crystal  symmetry  method  remark  ΔH_mix relative to SiO2 (P6222) and SnO2 (P6222) [meV/atom]
SnSi2O6  C222, no. 21  LDA  doubtful: it includes the strain energy of another functional's geometry  0.411